When tetrakis(dimethylamido)hafnium adsorbed on a full inhibitor layer of p-toluidine (bound by toluidine + OH* → C7H8N* + H2O; 4.2 per nm²) on amorphous HfO2 with 6.7 OH per nm² (1.19 nm² cell) is calculated with transition-state theory on r²SCAN+rVV10 (remark: not checked against measurements; one patch of a glass that a learned potential made; with estimated vibrations), the log10(k$_{des}$/s⁻¹) for molecular desorption at 150 °C is 12.4.